Sr3Ag4Sn2 (C2/m); r2SCAN; Bader partial charge averaged over Sr sites 1.39 e; Bader partial charge averaged over Ag sites -0.71 e; Bader partial charge averaged over Sn sites -0.67 e
trigonal NpPa2O6 (No. 164); r²SCAN+U; magnetization 0.47 T; degree of spin polarisation at the Fermi energy 100 %
tetragonal RhCaSr2Ba (No. 123); r2SCAN; average atomic basin volume of barium from Bader analysis 50.8 Å³; average atomic basin volume of strontium from Bader analysis 29.2 Å³; average atomic basin volume of calcium from Bader analysis 26.4 Å³; average atomic basin volume of rhodium from Bader analysis 69.1 Å³
monoclinic C5H5BrCuIN2 (No. 14); r²SCAN+rVV10; average atomic basin volume of copper from Bader analysis 14.5 Å³; average atomic basin volume of carbon from Bader analysis 9.5 Å³; average atomic basin volume of nitrogen from Bader analysis 14.0 Å³; average atomic basin volume of hydrogen from Bader analysis 5.0 Å³; average atomic basin volume of iodine from Bader analysis 39.8 Å³; average atomic basin volume of bromine from Bader analysis 35.9 Å³